| Formula | Space group | System | Functional | Remark | Result |
|---|---|---|---|---|---|
| CdHg2Zn2Se5 | R3m | (11-20) surface, 6.3 Å film | hybrid DFT (HSE06) | - | average nearest-neighbor distance 2.515 Å; film thickness t from the outermost nuclear positions 4.745 Å; minimum atomic pair distance r_min 2.400 Å |
| rhombohedral In2Al3P3Sb2 | R3m, rhombohedral | (11-20) surface plane, 6.2 Å thick | hybrid DFT (HSE06) | doubtful: it includes the strain energy of another functional's geometry | specific surface energy 0.6 J/m² |
| rhombohedral indium gallium phosphide InGa6P7 | R3, rhombohedral | neutral Ga vacancy (V(Ga)) (site 2 of 2), 28-atom host supercell, chemical potentials taken from the elemental phases | DFT (r2SCAN) | - | E_form 4.8 eV |
| monoclinic Ti6V2CN3 | Cm, monoclinic | Pb-on-Ti substitution (Pb(Ti)) (site 1 of 6), 1 out of 18 | hybrid DFT (HSE06) | - | average DOS within approximately ±0.4 eV of the Fermi level 0.428 states/eV per atom |